Crystal	System	Functional	Remark	Result
Si–N bond cleavage in the silicon nitride cluster model Si(OH)3-NHSi(OH)3 by F⁻ with NH4⁺ in aqueous solution	3 further explicit waters, etchant at 1 mol/L, its parts already together, associative path	PBE0-D3(BJ)/SMD//B3LYP-D4	this method missed its lab check; ωB97M-V's Si-N barriers are far below those from measured etch rates	effective activation Gibbs energy at 25 °C (maximum rise above the lowest preceding minimum, reactants included) 39.1 kJ/mol; per-bond log10 TST rate (rate in s⁻¹) for 1 M preassociated etchant at T = 25 °C 5.9
p(2×1)-O/Mo(110) (0.5 ML, threefold hollow)	C atom (in C12H27HfO3; bonded to 3 H and C; one of 9 alike) of reacted Hf(OtBu)4 (split into C12H27HfO3 (on O) and C4H9O (on Mo)), coverage 0.55 per nm²	r²SCAN+rVV10	other products may be lower	r(C-H) 1.09 angstrom; C–C bond length 1.53 angstrom; vertical offset Δz from the highest non-H atom of the pre-adsorption surface 3.6 angstrom